First-principles data

Crystal	System	Theory	Remark	Result
amorphous indium gallium oxide with an atomic In:Ga ratio of 1:5	Ga atom (bonded to 4 O; to 5 O without the defect; 2.16 Å from the defect) at an O vacancy holding one H (charge +1; as H on metal; the missing O was bonded to 3 Ga; nearest metals Ga at 1.8 Å, Ga at 1.9 Å, Ga at 2.2 Å, Ga at 3.6 Å and Ga at 3.8 Å)	LAK on r2SCAN geometries	such values missed their lab check; a learned potential made the glass	⁷¹Ga quadrupole coupling C_Q (eQV_zz/h) 12.3 MHz
amorphous gallium zinc oxide with an atomic Ga:Zn ratio of 5:1	Ga atom (neighbours O at 1.87, 1.88, 1.89 and 2.09 Å; H at 1.63 Å; nearest metal Ga at 2.65 Å; 1.63 Å from the defect) at an O vacancy holding one H (charge -1; as H on metal; the missing O was bonded to 2 Ga and 2 Zn; nearest metals Zn at 1.6 Å, Ga at 1.8 Å, Ga at 2.1 Å, Zn at 2.2 Å and Ga at 3.2 Å)	LAK on r2SCAN geometries	such values missed their lab check; a learned potential made the glass; metals trap two of the electrons	⁷¹Ga quadrupole coupling C_Q (eQV_zz/h) -12.0 MHz; asymmetry parameter of the nuclear quadrupole interaction 0.55
amorphous In-Ga-Zn oxide (In:Ga:Zn = 2:3:1)	Ga atom (bonded to 4 O at 1.82 to 1.89 Å) (the lower in coupling of 2 such), defect-free, quenched sample 7	r2SCAN	such values missed their lab check; a learned potential made the glass	⁷¹Ga quadrupole coupling C_Q (eQV_zz/h) 15.4 MHz; asymmetry parameter of the nuclear quadrupole interaction 0.73
amorphous In-Ga-Zn-O (In:Ga:Zn = 1:3:6)	Ga atom (neighbours O at 1.83, 1.85 and 1.85 Å; H at 1.58 Å; nearest metal Zn at 2.95 Å; 1.58 Å from the defect) at interstitial H (charge -1; as H on metal; nearest metals Ga at 1.6 Å, Ga at 2.0 Å, Ga at 2.9 Å, In at 3.0 Å and Zn at 3.3 Å)	r2SCAN	such values missed their lab check; a learned potential made the glass; usually not the lowest form at this charge	⁷¹Ga quadrupole coupling C_Q (eQV_zz/h) -13.1 MHz; asymmetry parameter of the nuclear quadrupole interaction 0.78
Ga2O3 in the amorphous state	Ga atom (bonded to 5 O at 1.82 to 2.20 Å), defect-free, quenched sample 8	r2SCAN	such values missed their lab check; a learned potential made the glass	⁷¹Ga quadrupole coupling C_Q (eQV_zz/h) -26.2 MHz; asymmetry parameter of the nuclear quadrupole interaction 0.58
amorphous gallium zinc oxide with an atomic Ga:Zn ratio of 2:1	Ga atom (bonded to 4 O; 3.33 Å from the defect) at interstitial H (charge -1; as a hydroxyl; nearest metals Ga at 2.4 Å, Zn at 2.5 Å, Zn at 3.1 Å, Ga at 3.1 Å and Zn at 3.2 Å)	r2SCAN	such values missed their lab check; a learned potential made the glass; it may ionize in a larger cell; metals trap two of the electrons	⁷¹Ga quadrupole coupling C_Q (eQV_zz/h) 29.2 MHz; asymmetry parameter of the nuclear quadrupole interaction 0.66
amorphous indium gallium oxide with an atomic In:Ga ratio of 1:2	Ga atom (bonded to 4 O; 3.36 Å from the defect) at interstitial H (charge -1; as H on metal; nearest metals Ga at 1.7 Å, In at 1.9 Å, In at 2.4 Å, Ga at 2.9 Å and Ga at 3.4 Å)	HSE06 on r2SCAN geometries	such values missed their lab check; a learned potential made the glass; usually not the lowest form at this charge	⁷¹Ga quadrupole coupling C_Q (eQV_zz/h) 23.0 MHz
amorphous In-Ga-Zn-O (In:Ga:Zn = 1:4:1)	Ga atom (bonded to 5 O; to 6 O without the defect; 2.48 Å from the defect) at an O vacancy (charge 0; the missing O was bonded to 3 Ga; nearest metals Ga at 1.5 Å, Ga at 1.7 Å, Ga at 2.5 Å, Ga at 3.3 Å and Ga at 3.5 Å)	HSE06 on r2SCAN geometries	such values missed their lab check; a learned potential made the glass	⁷¹Ga quadrupole coupling C_Q (eQV_zz/h) 20.1 MHz
amorphous In-Ga-Zn-O (In:Ga:Zn = 1:2:1)	Ga atom (neighbours O at 1.84, 1.86, 1.97 and 2.06 Å; H at 1.66 Å; nearest metal In at 3.20 Å; 1.66 Å from the defect) at an O vacancy with one H 3.9 Å away (charge -1; as H on metal; the missing O was bonded to 1 In, 2 Ga and 1 Zn; the metals nearest to the vacant site are Ga at 1.8 Å, In at 2.0 Å, In at 2.2 Å, Zn at 2.5 Å and In at 3.2 Å)	LAK on r2SCAN geometries	such values missed their lab check; a learned potential made the glass; the structure isn't a minimum in HSE06; metals trap two of the electrons, and in HSE06 such forms are almost never as stable as charge +1; the sign means little, as η is near 1	⁷¹Ga quadrupole coupling C_Q (eQV_zz/h) 19.4 MHz; asymmetry parameter of the nuclear quadrupole interaction 0.90
amorphous gallium zinc oxide with an atomic Ga:Zn ratio of 1:1	Ga atom (bonded to 4 O; 2.70 Å from the defect) at interstitial H (charge -1; as a hydroxyl; nearest metals Zn at 2.2 Å, Zn at 2.5 Å, Ga at 2.7 Å, Ga at 2.8 Å and Ga at 3.0 Å)	LAK on r2SCAN geometries	such values missed their lab check; a learned potential made the glass; metals trap two of the electrons; the sign means little, as η is near 1	⁷¹Ga quadrupole coupling C_Q (eQV_zz/h) 11.6 MHz
amorphous In-Ga oxide (In:Ga = 1:1)	Ga atom (bonded to 4 O; to 5 O without the defect; 2.31 Å from the defect) at an O vacancy (charge +2; the missing O was bonded to 3 In and 1 Ga; nearest metals In at 2.0 Å, In at 2.1 Å, Ga at 2.3 Å, In at 2.5 Å and Ga at 3.3 Å)	LAK on r2SCAN geometries	such values missed their lab check; a learned potential made the glass	⁷¹Ga quadrupole coupling C_Q (eQV_zz/h) 31.2 MHz
amorphous In-Ga oxide (In:Ga = 2:1)	Ga atom (bonded to 4 O; to 5 O without the defect; 3.98 Å from the defect) at an O vacancy holding two H (charge 0; as two H on metals; the missing O was bonded to 2 In and 2 Ga; nearest metals Ga at 2.0 Å, Ga at 2.0 Å, In at 2.6 Å, In at 2.6 Å and Ga at 3.5 Å)	LAK on r2SCAN geometries	such values missed their lab check; a learned potential made the glass	⁷¹Ga quadrupole coupling C_Q (eQV_zz/h) 24.1 MHz